Within DFT-PBEsol, ZnGa2Se2S2 in No. 5 is found to have a mean clamped-ion dielectric constant of 7.214 and a zero-frequency electronic refractive index (directional average) of 2.686.
Within DFT (r2SCAN), ordered Cs0.5Na0.5MgSb0.25As0.75 in No. 107 is found to have a mean clamped-ion dielectric constant of 6.230 and a zero-frequency electronic refractive index (directional average) of 2.496.
Within DFT (r2SCAN), KCdSbBr6 in No. 149 is found to have a mean clamped-ion dielectric constant of 3.595, a zero-frequency electronic refractive index (directional average) of 1.896 and a birefringence (ne − no) of -0.195.
Within DFT (LDA), KC2O2 in No. 12 is found to have a mean clamped-ion dielectric constant of 2.537 and a zero-frequency electronic refractive index (directional average) of 1.593.